Calculated properties

We ran HSE06 on a slab model of the (11$\bar{2}$0) surface of LaAg$_{2}$Zn (about 11 Å thick (on the ordered crystal's own axes)) and found that its calculated energy gap is 0.00 eV. We ran HSE06 on the (100) face of PtAuCuIn in I$\bar{4}$m2 (6.0 Å film) (remark: doubtful) and found that its electronic DOS in a window of about ±0.2 eV centered on the Fermi energy is 0.353 states/eV per atom. When the (001) surface of Mn6Co5Ni in Immm (18.0 Å film) is calculated with PBEsol, the electronic DOS in a window of about ±0.2 eV centered on the Fermi energy is 1.024 states/eV per atom, the spin polarisation near the Fermi level is 44.53 % and the largest on-site spin moment is 3.310 μ_B. We ran PBEsol on a neutral $\mathrm{V_{Sr}}$ center in Sr$_{2}$AuSb in Fm$\bar{3}$m (32-atom cell, from the pure elements) (remark: doubtful) and found that its defect formation enthalpy ΔH$_{f}$ is 2.99 eV. We ran PBEsol on the (10$\bar{1}$0) face of VAl$_{5}$ in P6$_{3}$22 (8.4 Å film) and found that its electronic DOS in a window of about ±0.2 eV centered on the Fermi energy is 0.625 states/eV per atom, its spin polarisation near the Fermi level is -7.22 % and its largest on-site spin moment is 1.955 μ_B. We ran LDA on a sheet of Zr3TiSe2Te6 in P2/m (1 layer) (remark: doubtful) and found that its workfunction is 5.12 eV. We ran rev-vdW-DF2 on a neutral $\mathrm{Mg_{Al}}$ center in Mg$_{2}$IrAl$_{3}$ in R$\bar{3}$m (24-atom cell, from the pure elements) (remark: doubtful: it includes the strain energy of another functional's geometry) and found that its defect formation enthalpy ΔH$_{f}$ is 0.55 eV. We ran HSE06 on the (11$\bar{2}$0) face of MgSc$_{4}$AgZn$_{2}$ in R$\bar{3}$m (11.9 Å film) and found that its calculated energy gap is 0.00 eV. We ran HSE06 on B substituting for Ge in GeO2 in Ima2 (1 in 12) and found that its lattice constant a is 10.50 Å, its unit-cell edge length b is 8.399 Å, its unit-cell parameter c is 5.118 Å, its avg. dopant–NN distance (4 neighbors) is 1.462 Å and its relative change in mean atomic volume is -4.938 %. When the (001) face of SrRh$_{2}$As$_{2}$ in P2$_{1}$/c (8.4 Å film) is calculated with PBEsol, the surface energy σ is 0.92 J/m2. When the (001) face of orthorhombic perovskite barium hafnium sulfide (6.9 Å film) is calculated with r²SCAN (remark: doubtful: the cells may differ in a second way, such as a distortion that only some of them made, so their differences needn't come from the stated change), the conduction band minimum below the vacuum level is 4.05 eV. We ran r2SCAN+rVV10 on the (11-20) surface of NiAs-type BaO in P63/mmc (3.7 Å film) and found that its E$_{vac}$ − E$_{VBM}$ is 2.06 eV. As measured, BaO (Fm-3m) has an ionisation energy of 5 eV (photoemission threshold). When C in Fd-3m is calculated with r²SCAN, the median photon energy of the optical transitions is 11.79 eV. When a two-dimensional crystal of GaAlSe$_{3}$ in C2/m (2 layers) is calculated with r2SCAN+D4, the E$_{vac}$ − E$_{VBM}$ is 6.26 eV. We ran HSE06 on the (100) face of La$_{8}$AgSn$_{2}$ in C2/m (9.4 Å film) and found that its workfunction is 3.06 eV. When the (110) surface of Hf4PdCu in P4/mmm (11.2 Å film) is calculated with HSE06 (remark: doubtful: it includes the strain energy of another functional's geometry), the surface energy σ is 1.93 J/m2.